Calculated properties

crystal, space group, functional, ωp [eV], root mean square (RMS) electron velocity on the Fermi surface [×10⁵ m/s], electrical resistivity times electron MFP [×10⁻¹⁶ Ω m²], min. plasma freq. [eV], maximum plasma frequency [eV], electrical resistivity times electron mean free path (ρ·λ) for transport along the best axis [×10⁻¹⁶ Ω m²]
intermetallic Ba₂ZnGa₃, "Fmmm, #69", DFT-r2SCAN, 2.99, 4.02, 26.8, 1.32, 3.59, 19.0